Computed values

Crystal  Symmetry  Method  Calculated band gap [eV]
hexagonal NaNbS2  P63/mmc, No. 194  PBE0@PBE  1.64